According to rev-vdW-DF2, Si-terminated IrSi(011) slab (axes b < a < c) carrying adsorbed CHCHCCCHCH has a net atoms-in-molecules (AIM) charge of the adsorbate of -2.08 e, a ΔΦ_ads at an area of 1.57 nm² per adsorbate of -0.30 eV and a highest harmonic vibrational frequency of the adsorbate of 3064 1/cm.

According to r2SCAN+rVV10, a surface Si atom (bonded to 4 O; 2.2 Å below the adsorbate-free surface's top heavy atom) beside reacted ClF3 (split into ClF (with no bond to the surface), CH3F (with CH3 from the slab, with no bond to the surface) and F (on Si)) on amorphous SiO2 with 4.1 Si-CH3 per nm² (coverage 0.69 per nm²) (remark: one small patch, and a learned potential made the glass; other products may be lower) has a smallest bonded Si–O distance of 1.60 Å and a largest bond length d(Si–O) of 1.64 Å.

At the rev-vdW-DF2 level, gaseous Zr(C14H20NSi2)(NMe2) (C14H20NSi2 has SMILES C[Si](C)([N-][Si](C)(C)[c-]1cccc1)[c-]1cccc1) (from the crystal with space group P21/c, 4 formula units per primitive cell) shows a permanent electric dipole moment (μ) of 1.07 D, an average length of the Zr–N bonds of 2.132 Å and an average length of the Zr–C bonds of 2.545 Å.

At the r2SCAN+rVV10 level, ZrO2, polar orthorhombic phase (Pca21) ((101)-oriented film, -2% biaxial strain) shows a crystal volume per cation-sublattice site of 33.14 Å^3, a mean polar shift of the anions from ideal fluorite positions of 0.306 Å and a mean in-plane stress (tensile positive) of -8.1 GPa.

According to LC-ωPBE-D3(BJ)/SMD//B3LYP-D4 with no outer waters, the aqueous conversion of [Hf(C6H5O7)(OH)(H2O)3] (distorted capped trigonal prismatic, singlet, ligand bound by 1 alcohol O and 2 carboxyl O, protonated at carboxyl O) to [Hf(C6H6O7)(OH)2(H2O)] (octahedral, singlet, ligand bound by 1 alcohol OH and 2 carboxyl O, protonated at carboxyl O and coordinated alcohol O) (balanced by liquid water; ligand, in any protonation state: citrate) (remark: not checked against measurements) has a Gibbs energy change under standard-state conditions at 25 °C of 1.4 kJ/mol.

According to HSE06 ΔSCF on r2SCAN+rVV10 geometries, a surface Hf atom (bonded to 6 O, and to 2 O of the adsorbate; 3.1 Å below the adsorbate-free surface's top heavy atom) beside reacted CF3COOH (split into C2F3O2 (on Hf) and H (on O)) on non-crystalline HfO2 carrying 6.7 OH per nm² of surface (surface concentration Γ = 0.84 nm⁻²) (remark: its lab check passed, but had no case like this; one small patch, and a learned potential made the glass; other products may be lower; less sure for a transition metal in a compound) has a hafnium 4f7/2 core-electron binding energy shift (ΔCEBE) from the same level in the substrate of 0.52 eV.

At the r2SCAN + spin-orbit coupling level, hexagonal BaZnSn (space group P63/mmc) (structure optimized with r2SCAN) shows a mean Fermi velocity v_F of 4.50 ×10⁵ m/s.

At the harmonic transition-state theory on optB88-vdW//rev-vdW-DF2 level, the reaction Ti(N(CH3)2)2(NH)* → Ti(HN(CH3)2)(N(CH3)2)N* on N/Ti-terminated TiN(100) (remark: the same calculation in rev-vdW-DF2 missed its lab check on barriers) shows a log10 k_f(200 °C) in s⁻¹ of -5.9, a log10 k_f(300 °C) in s⁻¹ of -2.6, a log10 k_f(400 °C) in s⁻¹ of -0.2 and a log10(k_rev/s⁻¹) at 300 °C of 6.7.

According to optB88-vdW//rev-vdW-DF2, the reaction OOH* → O2* + H* on Rh(111) (remark: the same calculation in rev-vdW-DF2 missed its lab check; a bond is so stretched that an adsorbate may be little more than its pieces; the barrier may be far too high, as the path may not begin at the reactant's lowest pose; only an estimate, as no saddle converged) has a reaction barrier measured from the adsorbed reactant of 0.45 eV.

According to transition-state theory on r2SCAN+rVV10, an isolated Ir adatom at the A-type step (square microfacet) of Cu(111) (remark: this method missed its lab check on barriers; the adatom is metastable, as it's lower once it enters or rearranges the surface) has a single-path rate of adatom descent at the step via the hopping mechanism at 25 °C of 9.9e-09 s⁻¹, a single-path rate of adatom descent at the step via the hopping mechanism at 100 °C of 0.00013 s⁻¹, a single-path rate of adatom descent at the step via the hopping mechanism at 250 °C of 6.2 s⁻¹ and a single-path rate of adatom descent at the step via the hopping mechanism at 400 °C of 2500 s⁻¹.

According to r2SCAN+rVV10, TaCl5 adsorbed on pristine Mo(110) (1.12 nm² surface unit cell) has a nearest-neighbor distance from the molecule's Ta to surface Mo of 2.76 Å, a nearest-neighbor distance from the molecule's Cl to surface Mo of 2.46 Å, a maximum relative elongation of the molecule's Ta–Cl bonds on adsorption of 13 % and a net Bader charge of the adsorbed molecule of -1.38 e.

At the DFT (r2SCAN) level, a Ga atom (neighbours O at 1.88, 1.90, 1.93 and 1.99 Å; H at 1.67 Å; nearest metal Zn at 2.93 Å; 1.67 Å from the defect) at interstitial H (charge -1; as H on metal; nearest metals Ga at 1.7 Å, Ga at 2.0 Å, Zn at 2.9 Å, Ga at 2.9 Å and Ga at 3.4 Å) in amorphous InGaZnO4 of low density (5.53 g/cm³) (remark: such values missed their lab check; a learned potential made the glass; usually not the lowest form at this charge; includes a lasting rearrangement of the glass; the sign means little, as η is near 1) shows a ⁷¹Ga NMR quadrupolar coupling parameter C_Q of 12.6 MHz and a η (EFG) of 0.90.

According to rev-vdW-DF2 on r2SCAN+rVV10 geometries, one Pb atom on free-standing monolayer 1H-MoS2 with a vacancy of one Mo and all its six S neighbours (remark: the same calculation in r2SCAN+rVV10 missed its lab check; the empty opening is metastable) has an E_sheet + E_free atom − E_sheet+atom at the most stable site of 6.88 eV and an energy at the most stable site relative to an adatom on the pristine sheet of -5.72 eV.

At the r2SCAN+rVV10 level, one Ru atom on free-standing single-layer h-BN with a tetravacancy (one N and its three neighbours) having 6 H-terminated rim atoms, one H each (at its adsorption site) shows an electrons lost by Ru according to Bader charge analysis of 0.21 e, a Hirshfeld atomic spin moment, Ru of 1.85 μB, a total spin moment M_tot of 2 μB, a shortest Ru-B distance of 2.23 Å and a shortest Ru-N distance of 2.34 Å.

At the ωB97X-D3(BJ) level, gaseous CH2C≡CH⁺ (singlet, cation of: propargyl radical) shows a shortest carbon–hydrogen bond length of 1.077 Å, a largest carbon–hydrogen bond length of 1.090 Å, a C-C bond length (min.) of 1.222 Å and a d_max(C–C bond) of 1.343 Å.

According to RPBE//rev-vdW-DF2, the reaction Si2Cl6* → SiCl2SiCl3* + Cl* on Si-terminated CoSi2(111) precovered with 2.0 Co(Cp) per nm² (1.49 nm² surface supercell) (remark: the barrier may be too low, as DFT didn't follow the whole path) has an E_a of the reverse step, with the products adsorbed apart as the reference of 1.22 eV and an apparent activation barrier, referenced to the gas-phase reactant of 1.43 eV.

According to DFT (r2SCAN), an O atom (bonded to 3 Ga; 2.89 Å from the defect) (the lower in coupling of 2 such) at an O vacancy (charge 0; the missing O was bonded to 4 Ga; nearest metals Ga at 1.4 Å, Ga at 2.0 Å, Ga at 2.1 Å, Ga at 2.2 Å and Ga at 3.4 Å) in amorphous Ga2O3 (remark: such values missed their lab check; a learned potential made the glass) has a ¹⁷O quadrupolar coupling constant C_Q of 4.18 MHz and a η (EFG) of 0.50.

At the r2SCAN-D4//ωB97X-D3(BJ) level, the gas-phase dissociation LaCl3(SMe2) → LaCl3 + Me2S (remark: not checked against measurements) shows a bond dissociation energy at 0 K of 1.07 eV.

At the DFT (PBEsol) level, monoclinic HfO2 (P21/c) alloyed with Zr at 50% of the metal sites (fully relaxed Hf16Zr16O64 supercell, one special quasi-random structure) shows a mean static k value at fixed strain of 19.4, a smallest principal component of the clamped static dielectric tensor of 15.9, an intermediate principal clamped static permittivity ε^S of 20.1 and a greatest principal value of the static relative permittivity tensor at zero strain change of 22.2.

At the scalar-relativistic r2SCAN level, an isolated system of one neutral hydrogen atom and one neutral calcium atom (lowest-energy electronic state found) shows an energy of the HOMO with the atoms 0.05 Å apart of -3.81 eV, an energy of the HOMO with the atoms 0.07 Å apart of -3.83 eV, an energy of the HOMO with the atoms 0.1 Å apart of -3.77 eV, an energy of the HOMO with the atoms 0.125 Å apart of -2.22 eV, an energy of the HOMO with the atoms 0.15 Å apart of -3.85 eV and an energy of the HOMO with the atoms 0.2 Å apart of -3.58 eV.

At the B2GP-PLYP-D3(BJ)//ωB97X-D3(BJ) level, the process CHBr(g) + e⁻ → CBr(g) + H⁺(g) + 2e⁻ (remark: this method's mean absolute error is over its lab check's limit; a ground state's spin is unsure) shows a 0 K thermochemical threshold energy of 16.90 eV.

According to binary-encounter-Bethe (BEB) theory on Hartree-Fock orbitals with an ωB97M-V threshold, gaseous GeH2(NH2)2 (name: diaminogermane) (remark: not checked against measurements) has a maximum of the total ionization cross section σ_ion(E) for electron collisions of 9.40 Å² and a peak position of the electron-impact ionization cross section of 72 eV.

At the CCSD(T)//ωB97X-D3(BJ) level, the gas-phase dissociative electron attachment e⁻ + P(OMe) → P + OCH3⁻ (remark: not checked against measurements) shows a 0 K thermochemical threshold energy of 1.66 eV.

According to ωB97M-V//ωB97X-D3(BJ), gaseous SiF3(thf) (name: trifluoro(tetrahydrofuran)silicon) (remark: not checked against measurements) has an adiabatic EA with the anion optimized to a complex of weakly interacting fragments of 2.51 eV.

At the scalar-relativistic r2SCAN level, an isolated system of one neutral gallium atom and one neutral tin atom (lowest electronic state found, relative to the separated-atom limit) (remark: not checked against measurements) shows an interaction potential at an internuclear distance of 0.3 Å of 9485.3 eV, an interaction potential at an internuclear distance of 0.35 Å of 6364.9 eV, an interaction potential at an internuclear distance of 0.4 Å of 4480.2 eV, an interaction potential at an internuclear distance of 0.45 Å of 3190.3 eV, an interaction potential at an internuclear distance of 0.5 Å of 2269.0 eV and an interaction potential at an internuclear distance of 0.6 Å of 1233.3 eV.

According to hybrid DFT (HSE06), a nearest-neighbor P(C)–H(i) pair in 4H-silicon carbide (space group P63mc) (4H polytype, charge +1, spin 1/2, on the hexagonal site of C, about Cs symmetry, nucleus: C with 4 Si at 1.86 to 1.90 Å, 4.8 Å from the atom with the most spin) (remark: this charge is never the stable one) has an isotropic HFCC for ¹³C of 13.6 MHz, a dipolar ¹³C hyperfine coupling constant T (A∥ = a_iso + 2T) of 2.67 MHz, an integrated spin magnetization in the atom's Voronoi volume of 0.026 electrons, a N_s↑ − N_s↓ in the atom's PAW sphere of 0.002 electrons and a site-projected net spin of p character (PAW sphere) of 0.013 electrons.

At the ωB97X-D3(BJ) level, gaseous Rh(MeCp)(C4H6)⁺ (doublet, cation of: (butadiene)(methylcyclopentadienyl)rhodium) shows a zero-point energy correction of 5.511 eV.

At the rev-vdW-DF2//r2SCAN+rVV10 level, the reaction AlI2* + F* → Al vacancy + AlFI2(g) at a top Al atom (originally bonded to 4 F and 2 O) on amorphous form of AlOF (on a reconstructed surface, cell area 1.39 nm²) (remark: not checked against measurements; a state may be metastable; one site of one small amorphous model) shows an etch product desorption energy of 4.21 eV.

According to RPBE//rev-vdW-DF2, Al(N(CH3)2)(EtCp) adsorbed on Al/Ni-terminated NiAl(110) (remark: the same calculation in rev-vdW-DF2 missed its lab check) has a ΔE_f [Al(s), CH4(g), NH3(g), H2(g) reference] of 9.47 eV.

According to rev-vdW-DF2, orthorhombic Rh2Si(101) (space group Pnma) (outer planes as cut: Rh/Si/Rh/Rh at depths of 0.0/0.2/0.6/1.4 Å, axes: 5.5 × 3.9 × 7.4 Å) (remark: not checked against measurements) has a γ_surf of 2.47 J/m2.

At the ωB97M-V//ωB97X-D3(BJ) level, gaseous Si(allyl)F3 (name: (allyl)trifluorosilane) shows a C 2p character of the vertically ionized orbital of 89 % and an rms radius of the orbital vacated by ionization without geometry relaxation of 1.6 Å.

According to transition-state theory on optB88-vdW//r2SCAN+rVV10, aniline adsorbed on bare Pt(111) (1.07 nm² cell, gas at 10 Pa) (remark: not checked against measurements; its electronic state is in doubt) has a log10(equilibrium coverage) of the molecularly adsorbed species at 250 °C, as a fraction of sites and with reactions neglected of 0.0.